Compound; Space group; Case; Method; Remark; Surface energy γ [J/m^2]
Nb5Co; Cmmm; (111) surface, without spin polarization; r²SCAN; -; 2.52
CaCoAlO4; Pnma; (001) surface, without spin polarization; r²SCAN; -; 2.13
TmAg3Cl6; R-3; (10-14) surface; r²SCAN; -; 0.17
K2Ni2Si2O7; P63/mcm; (10-10) surface; r2SCAN+U; -; 0.64
V3Be2Si; Cmcm; (023) surface; r²SCAN; -; 3.05
Be11NiSe12; Fdd2; (001) surface; r²SCAN; -; 0.33
Ca2Cu2Ga; Immm; (211) surface; r²SCAN; -; 0.89
Ca2CdO3; C2/c; (131) surface; r²SCAN; -; 0.77
ThTaN3; Pm-3m; (210) surface; r²SCAN; perhaps lowered by a distortion; 0.75
Zr2Ti19Al39; Pmm2; (101) surface; r²SCAN; -; 1.95
YZr2VO8; I-42m; (100) surface; r²SCAN; -; 1.39
InP3N6; I-42d; (103) surface; r²SCAN; -; 1.93
Fe2As; P-62m; (10-11) surface; r²SCAN; -; 0.43
Ti2TaO2N; Amm2; (111) surface; r²SCAN; -; 2.08
In3AlO6; R3; (11-26) surface; r²SCAN; may be polar; 1.53
CsZr6Se8; Pmm2; (010) surface; r²SCAN; -; 0.16
TbMgPd; P-62m; (10-10) surface; r²SCAN; -; 1.13
Ta2O5; I-4m2; (101) surface; r²SCAN; -; 1.27
Cd3(CO3)2; R-3c; (10-17) surface; r²SCAN; perhaps lowered by a distortion; 0.17
MgS; P4; (110) surface; r²SCAN; -; 0.65
Sc2ZrTaReOs3; Pmm2; (201) surface; r²SCAN; -; 2.80
AlW2O6; P42/mnm; (110) surface; r²SCAN; -; 1.44
CsThIr4Ge4; P4mm; (001) surface; r²SCAN; -; 0.31
Sr2HgBi; P4/mmm; (111) surface; r2SCAN+rVV10; -; 0.65
Rh2FeIn; Fm-3m; (110) surface; r²SCAN; -; 1.61
Nd15Al16O48; R32; (10-14) surface; r²SCAN; -; 1.52
Sr3Ga2SnGe3O14; P321; (12-31) surface; r²SCAN; may be polar; 1.30
Zr2IrAl3; R-3m; (02-21) surface; r²SCAN; -; 1.88
YFe3Si2; P6/mmm; (11-22) surface; r²SCAN; -; 2.19
CaLa2Co2ThO8; P4/mmm; (102) surface; r²SCAN; -; 0.96
Mg4In34CrSnN40; Pm; (100) surface, without spin polarization; r²SCAN; -; 1.29
NbS2; I4/m; (110) surface; PBEsol; -; 0.37